DFT results

Calculations on Ag2HgGeS4 [I-42m] with PBEsol+D3(BJ) yield a ΔH_f of -0.3 eV/atom.

With DFT-r2SCAN, we obtain for AuAg₂In [I-4m2] a ΔH_f of -0.1 eV/atom.

With DFT-HSE06, we obtain for Ta₂W₃Ru₂ [R-3m] a ΔH_f of -0.1 eV/atom.

With DFT-r2SCAN, we obtain for LaAgZn₂ [R-3m] a ΔH_f of -0.3 eV/atom.

Calculations on Cs₃Rb₅Te₄ [Pm] with DFT-PBEsol yield a ΔH_f of -1.0 eV/atom.

With DFT-PBEsol, we obtain for Sn₂C [Fm-3m] a ΔH_f of 1.3 eV/atom.

Calculations on ScAlN2 [Pmmn] with BLYP (remark: doubtful: it includes the strain energy of another functional's geometry) yield a ΔH_f of -1.7 eV/atom.

Calculations on Mg₂Ti₄CN [P-3m1] with DFT-PBEsol yield a ΔH_f of -0.8 eV/atom.

Calculations on ScPd₂Zn₂ [P-3m1] with DFT-HSE06 yield a ΔH_f of -0.7 eV/atom.

Calculations on CuZnIn [F-43m] with PET-OMAD-S (machine-learned potential) yield a ΔH_f of 0.0 eV/atom.

Calculations on BaInGe [C2/m] with SevenNet-0 (machine-learned potential) yield a ΔH_f of -0.5 eV/atom.

With DFT-HSE06, we obtain for L12 Pt₃In a ΔH_f of -0.5 eV/atom.

Calculations on CaSbO2Cl [P21/m] with SevenNet-0 (machine-learned potential) yield a ΔH_f of -2.1 eV/atom.

With DFT-r2SCAN, we obtain for CaRh₃SnGe [P-6m2] a ΔH_f of -0.6 eV/atom.

Calculations on Y₃TaO₇ [Cmcm] with MACE-MPA-0 (machine-learned potential) yield a ΔH_f of -3.6 eV/atom.

Calculations on BaMgSnSe₄ [P4/nbm] with DFT (LDA) (remark: doubtful: it includes the strain energy of another functional's geometry) yield a ΔH_f of -1.1 eV/atom.